oxygen vacancy in 4:1:1 amorphous In-Ga-Zn oxide (In:Ga:Zn cation ratio), 174-atom sample no. 7, Fermi level at the conduction band minimum, against ½O2 / HISS (remark: a learned potential made the glass; not checked against measurements) / formation energy of the energetically most favourable site, charge +2: 2.76 eV
interstitial hydrogen in amorphous indium gallium zinc oxide (In:Ga:Zn = 1:2:1), 171-atom sample no. 5, Fermi level at the conduction band minimum, against ½H2 / HSE06 (relaxed in HSE06) (remark: a learned potential made the glass; not checked against measurements) / formation energy of the energetically most favourable site, charge +1: -0.58 eV / formation energy at the energetically preferred site for net charge -1, taking only the hydride form for the -1 state: 0.05 eV